Computed values

Sn4CrTi2 [#2], no spin / DFT-r2SCAN / average volume per atom 20 Å³ per atom
Al2InMn [#129] / DFT-r2SCAN / average volume per atom 17 Å³ per atom